DFT results

Ni11Sb in P4/nmm / r²SCAN / calculated density: 8.76 g cm⁻³ / signed distance to the hull of all other phases (positive above): 47 meV per atom / crystal binding energy relative to isolated atoms: 4.47 eV atom⁻¹ / density of states at the Fermi level: 1.13 per eV per atom
orthorhombic Fe3Co3Rh2 in #38 / r²SCAN / calculated density: 9.25 g cm⁻³ / signed distance to the hull of all other phases (positive above): 60 meV per atom / crystal binding energy relative to isolated atoms: 5.00 eV atom⁻¹ / density of states at the Fermi level: 0.57 per eV per atom
CuMgFeO3 in P21/c / r2SCAN+U / calculated density: 4.94 g cm⁻³ / signed distance to the hull of all other phases (positive above): 28 meV per atom
orthorhombic Fe3CuAl2 in #38 / PBEsol / calculated density: 6.74 g cm⁻³ / density of states at the Fermi level: 0.48 per eV per atom
orthorhombic Cr2NiIn in #35 / r²SCAN / calculated density: 7.57 g cm⁻³ / signed distance to the hull of all other phases (positive above): 89 meV per atom / crystal binding energy relative to isolated atoms: 3.53 eV atom⁻¹ / density of states at the Fermi level: 0.36 per eV per atom
triclinic Sn2SbO6 in #2 / r2SCAN+rVV10 / calculated density: 6.85 g cm⁻³ / signed distance to the hull of all other phases (positive above): 13 meV per atom / crystal binding energy relative to isolated atoms: 4.79 eV atom⁻¹
orthorhombic SrMgIn2O5 in #58 / r²SCAN / calculated density: 6.13 g cm⁻³ / signed distance to the hull of all other phases (positive above): 81 meV per atom / crystal binding energy relative to isolated atoms: 4.82 eV atom⁻¹
InGe in P-1 / r²SCAN / calculated density: 6.14 g cm⁻³ / crystal binding energy relative to isolated atoms: 3.12 eV atom⁻¹ / density of states at the Fermi level: 0.24 per eV per atom
triclinic GeNbSbO5 in #1 / r2SCAN+rVV10 / calculated density: 5.82 g cm⁻³ / signed distance to the hull of all other phases (positive above): 66 meV per atom / crystal binding energy relative to isolated atoms: 5.57 eV atom⁻¹
monoclinic BaBiSnF7 in #4 / r²SCAN / calculated density: 5.98 g cm⁻³ / signed distance to the hull of all other phases (positive above): 11 meV per atom / crystal binding energy relative to isolated atoms: 4.41 eV atom⁻¹
orthorhombic ZnAl2Si2 in #63 / r²SCAN / calculated density: 3.33 g cm⁻³ / crystal binding energy relative to isolated atoms: 3.57 eV atom⁻¹ / density of states at the Fermi level: 0.217 per eV per atom
tetragonal PtThO in #129 / r²SCAN / calculated density: 13.50 g cm⁻³ / signed distance to the hull of all other phases (positive above): 194 meV per atom / crystal binding energy relative to isolated atoms: 7.39 eV atom⁻¹
Ba2MoSnAs4 in P-1 / r²SCAN / calculated density: 5.57 g cm⁻³ / signed distance to the hull of all other phases (positive above): 142 meV per atom / crystal binding energy relative to isolated atoms: 3.75 eV atom⁻¹ / density of states at the Fermi level: 0.18 per eV per atom
orthorhombic TaFe4Si in #36 / r²SCAN / calculated density: 9.54 g cm⁻³ / signed distance to the hull of all other phases (positive above): 26 meV per atom / crystal binding energy relative to isolated atoms: 5.46 eV atom⁻¹ / density of states at the Fermi level: 0.35 per eV per atom
orthorhombic ErH2(BH4) in #50 / r2SCAN+rVV10 / calculated density: 4.57 g cm⁻³ / signed distance to the hull of all other phases (positive above): 38 meV per atom
rhombohedral Lu2Sc6AlN9 in #148 / HSE06 / calculated density: 6.20 g cm⁻³ / signed distance to the hull of all other phases (positive above): 103 meV per atom
hexagonal CoPdAs in #189 / r²SCAN / calculated density: 9.94 g cm⁻³ / signed distance to the hull of all other phases (positive above): 85 meV per atom / crystal binding energy relative to isolated atoms: 4.09 eV atom⁻¹ / density of states at the Fermi level: 0.30 per eV per atom
rock-salt CsH / r2SCAN+rVV10 / calculated density: 3.58 g cm⁻³ / signed distance to the hull of all other phases (positive above): 6 meV per atom / crystal binding energy relative to isolated atoms: 1.85 eV atom⁻¹ [measured: density = 3.42 g/cm³ (rock salt, direct determination), cohesive energy = 82.7 kcal/mol (298 K)]
orthorhombic InSnSiN3 in #31 / r2SCAN+rVV10 / calculated density: 5.89 g cm⁻³ / signed distance to the hull of all other phases (positive above): 146 meV per atom / crystal binding energy relative to isolated atoms: 4.65 eV atom⁻¹
monoclinic Nb2MoO6 in #14 / r²SCAN / calculated density: 6.14 g cm⁻³ / signed distance to the hull of all other phases (positive above): 21 meV per atom / crystal binding energy relative to isolated atoms: 6.53 eV atom⁻¹
monoclinic CuV12O30 in #12 / r²SCAN / calculated density: 3.56 g cm⁻³ / signed distance to the hull of all other phases (positive above): 29 meV per atom / crystal binding energy relative to isolated atoms: 5.78 eV atom⁻¹ / density of states at the Fermi level: 0.23 per eV per atom
CsCr3Se4 in P6/mmm / r²SCAN / calculated density: 4.15 g cm⁻³ / signed distance to the hull of all other phases (positive above): 150 meV per atom / crystal binding energy relative to isolated atoms: 3.45 eV atom⁻¹ / density of states at the Fermi level: 0.38 per eV per atom
perovskite MnVO3 / r2SCAN+U / calculated density: 5.11 g cm⁻³ / signed distance to the hull of all other phases (positive above): 57 meV per atom
orthorhombic Ag2HfO3 in #71 / r²SCAN / calculated density: 9.24 g cm⁻³ / signed distance to the hull of all other phases (positive above): 133 meV per atom / crystal binding energy relative to isolated atoms: 5.28 eV atom⁻¹